First-principles data

In experiments on Ag on Si, the Schottky barrier for electrons is 0.78 eV (single crystal, (111) face, 298 K, flat-band barrier, unreconstructed (1x1) interface, C-V) and the Schottky barrier for holes is 0.54 eV (300 K, p-type). According to r2SCAN with HSE06 band edges, Ag deposited on Si (110) has a Schottky barrier to the conduction band of 0.674 eV and a Schottky barrier to the valence band of 0.445 eV. At the r2SCAN+rVV10 with HSE06 band edges level, P-3m1 ZrTe2(0001) on Pmc21 AlInN2(110) [wurtzite (10-10)] (remark: this method failed a lab check: a barrier's change between two metals on one substrate) shows a Schottky barrier to the conduction band of 1.28 eV and a Schottky barrier to the valence band of 1.24 eV. At the r2SCAN+rVV10 with HSE06 band edges level, WSSe monolayer (Se side down) on a Pb (111) electrode (remark: this method failed a lab check: a barrier's change between two contacts, against spectra) shows a Schottky barrier to the conduction band of 0.748 eV and a Schottky barrier to the valence band of 1.18 eV. According to r2SCAN with HSE06 band edges, Y deposited on BeTe (001) (remark: this method failed a lab check: a barrier's change between two contacts on one III–V crystal; this method failed a lab check: a barrier's change between two nitrides or other such compounds on Si or Ge) has a Schottky barrier to the conduction band of 0.909 eV and a Schottky barrier to the valence band of 1.50 eV. According to r2SCAN+rVV10 with HSE06 band edges, the P6₃/mmc Be (0001)/R32 Ga₇Te₁₀ (01-12) interface (remark: this method failed a lab check: a barrier's change between two metals on one substrate) has a Schottky barrier to the conduction band of 0.888 eV and a Schottky barrier to the valence band of 0.599 eV. According to r2SCAN+rVV10 with HSE06 band edges, the Pm-3m LaPd₃ (110)/Ama2 Sr₂GeSe₄ (100) interface, coincidence cell 2 (remark: this method failed a lab check: a barrier's change between two metals on one substrate) has a Schottky barrier to the conduction band of 0.476 eV and a Schottky barrier to the valence band of 2.16 eV. At the r2SCAN+rVV10 with HSE06 band edges level, the Pm-3m AuZn (110)/P4₂/nmc HfO₂ (100) interface (remark: this method failed a lab check: a barrier's change between two metals on one substrate) shows a Schottky barrier to the conduction band of 2.60 eV and a Schottky barrier to the valence band of 3.70 eV. According to r2SCAN+rVV10 with HSE06 band edges, the Fm-3m Cu (110)/R3m CsGeI₃ (11-20) interface, coincidence cell 2 (remark: this method failed a lab check: a barrier's change between two metals on one substrate) has a Schottky barrier to the conduction band of 1.33 eV and a Schottky barrier to the valence band of -0.261 eV. At the r2SCAN with hybrid band edges level, the 4H-SiC–a-Ta₀.₇Hf₀.₃O₂.₃₅ interface (remark: a learned potential made the glass; this method failed a lab check: barrier for electrons) shows a conduction band offset (insulator relative to the semiconductor) of 0.513 eV. At the r2SCAN+rVV10 with HSE06 band edges level, the P6/mmm AlB₂ (0001)/P-4m2 Si₃Ge (112) [diamond structure (110)] interface (remark: this method failed a lab check: a barrier's change between two metals on one substrate) shows a Schottky barrier to the conduction band of 0.356 eV and a Schottky barrier to the valence band of 0.469 eV. At the r2SCAN+rVV10 with HSE06 band edges level, P6/mmm HfB2(0001) on P63/mmc BaNiO3(10-10) (remark: this method failed a lab check: a barrier's change between two metals on one substrate) shows a Schottky barrier to the conduction band of 0.507 eV and a Schottky barrier to the valence band of 2.69 eV. Experimentally, Al on GaSb has a Schottky barrier for electrons of 0.6 eV (300 K, n-type; average where reported values spread). At the r2SCAN with HSE06 band edges level, Al deposited on GaSb (100) (remark: this method failed a lab check: a barrier's change between two contacts on one III–V crystal; this method failed a lab check: a barrier's change between two nitrides or other such compounds on Si or Ge) shows a Schottky barrier to the conduction band of 0.353 eV and a Schottky barrier to the valence band of 0.184 eV. At the r2SCAN+rVV10 with HSE06 band edges level, the Fm-3m HfN (100)/Fd-3m Gd₂Ti₂O₇ (100) interface (remark: this method failed a lab check: a barrier's change between two metals on one substrate; 4f levels left out) shows a Schottky barrier to the conduction band of 0.419 eV and a Schottky barrier to the valence band of 4.07 eV. According to r2SCAN+rVV10 with HSE06 band edges, P4/mmm CoPt(100) on R-3m MgAl2Se4(0001) (remark: this method failed a lab check: a barrier's change between two metals on one substrate) has a Schottky barrier to the conduction band of 0.486 eV and a Schottky barrier to the valence band of 1.47 eV. At the r2SCAN+rVV10 with HSE06 band edges level, Fm-3m GdSb(100) on F-43m GaAs(110) (remark: this method failed a lab check: a barrier's change between two metals on one substrate; 4f levels left out) shows a Schottky barrier to the conduction band of 0.821 eV and a Schottky barrier to the valence band of 0.484 eV. At the r2SCAN+rVV10 with HSE06 band edges level, the P4/nmm CuMnAs (110)/P-3m1 MgCl₂ (0001) interface, coincidence cell 2 (remark: this method failed a lab check: a barrier's change between two metals on one substrate) shows a Schottky barrier to the conduction band of 1.46 eV and a Schottky barrier to the valence band of 5.54 eV. At the r2SCAN+rVV10 with HSE06 band edges level, Fm-3m Al(111) on Fm-3m Li2Se(111) (remark: this method failed a lab check: a barrier's change between two metals on one substrate) shows a Schottky barrier to the conduction band of 1.81 eV and a Schottky barrier to the valence band of 1.87 eV. At the r2SCAN+rVV10 with HSE06 band edges level, the Cmcm ScSi (111)/P-3m1 SnSe₂ (0001) interface (remark: this method failed a lab check: a barrier's change between two metals on one substrate) shows a Schottky barrier to the conduction band of 0.404 eV and a Schottky barrier to the valence band of 0.865 eV. At the r2SCAN with hybrid band edges level, amorphous Zn0.8B0.2O1.1 on GaN (remark: a learned potential made the glass; this method failed a lab check: barrier for electrons) shows a conduction band offset (insulator relative to the semiconductor) of 0.295 eV. According to r2SCAN+rVV10 with HSE06 band edges, the Fm-3m Au (111)/Immm Na₂PtO₂ (001) interface (remark: this method failed a lab check: a barrier's change between two metals on one substrate) has a Schottky barrier to the conduction band of 2.41 eV and a Schottky barrier to the valence band of 0.776 eV. According to r2SCAN+rVV10 with HSE06 band edges, the P6/mmm TaB₂ (10-11)/F-43m InP (110) interface (remark: this method failed a lab check: a barrier's change between two metals on one substrate) has a Schottky barrier to the conduction band of 0.416 eV and a Schottky barrier to the valence band of 0.966 eV. At the r2SCAN+rVV10 with HSE06 band edges level, MoS₂ monolayer on a Ti₂CCl₂ electrode (remark: this method failed a lab check: a barrier's change between two contacts, against spectra) shows a Schottky barrier to the conduction band of 0.562 eV and a Schottky barrier to the valence band of 1.52 eV. According to r2SCAN+rVV10 with HSE06 band edges, the P4/mmm MnPt (001)/I-4 ZnGa₂Se₄ (100) interface (remark: this method failed a lab check: a barrier's change between two metals on one substrate) has a Schottky barrier to the conduction band of 1.27 eV and a Schottky barrier to the valence band of 1.16 eV. At the r2SCAN+rVV10 with HSE06 band edges level, the I-4 Ni₃P (110)/Fm-3m BaS (100) interface (remark: this method failed a lab check: a barrier's change between two metals on one substrate) shows a Schottky barrier to the conduction band of 0.995 eV and a Schottky barrier to the valence band of 2.07 eV. According to r2SCAN+rVV10 with HSE06 band edges, the Pnma Cr₃C₂ (001)/P6₃mc CdSe (10-10) interface (remark: this method failed a lab check: a barrier's change between two metals on one substrate) has a Schottky barrier to the conduction band of 0.0509 eV and a Schottky barrier to the valence band of 1.41 eV. Experiment gives HfSi2 on Si a Schottky barrier for electrons of 0.53 eV (n-type, highest reported value). At the r2SCAN with HSE06 band edges level, HfSi₂ deposited on Si (100) (remark: this method failed a lab check: a barrier's change on adding atoms) shows a Schottky barrier to the conduction band of 0.312 eV and a Schottky barrier to the valence band of 0.807 eV. At the r2SCAN with HSE06 band edges level, Pt deposited on BeTe (001) (remark: this method failed a lab check: a barrier's change between two contacts on one III–V crystal; this method failed a lab check: a barrier's change between two nitrides or other such compounds on Si or Ge) shows a Schottky barrier to the conduction band of 2.10 eV and a Schottky barrier to the valence band of 0.305 eV. At the r2SCAN+rVV10 with HSE06 band edges level, P63/mmc Ti(10-11) on I4/mcm BaTe2(101), fit 2 (remark: this method failed a lab check: a barrier's change between two metals on one substrate) shows a Schottky barrier to the conduction band of 1.22 eV and a Schottky barrier to the valence band of -0.140 eV. At the r2SCAN+rVV10 with HSE06 band edges level, the P4/mmm FePt (100)/I-42d CuGaS₂ (110) interface (remark: this method failed a lab check: a barrier's change between two metals on one substrate) shows a Schottky barrier to the conduction band of 1.01 eV and a Schottky barrier to the valence band of 1.18 eV. According to r2SCAN+rVV10 with HSE06 band edges, GeSe monolayer on an Ag (100) electrode (remark: this method failed a lab check: a barrier's change between two contacts, against spectra) has a Schottky barrier to the conduction band of 0.713 eV and a Schottky barrier to the valence band of 1.16 eV. According to r2SCAN+rVV10 with HSE06 band edges, the P6₃/mmc NbSe₂ (0001)/C2/m ZnV₂O₆ (201) interface (remark: this method failed a lab check: a barrier's change between two metals on one substrate) has a Schottky barrier to the conduction band of 0.589 eV and a Schottky barrier to the valence band of 2.99 eV. At the r2SCAN+rVV10 with HSE06 band edges level, the P3₁21 IrGe₄ (10-11)/Fm-3m SrSe (100) interface (remark: this method failed a lab check: a barrier's change between two metals on one substrate) shows a Schottky barrier to the conduction band of 1.36 eV and a Schottky barrier to the valence band of 1.58 eV.